Computed values

crystal  case  theory  calculated smallest direct gap [eV]
gallium selenide (GaSe)  2D sheet, bilayer, one layer rotated by 180°, Se directly above Ga  HSE06@PBE  2.312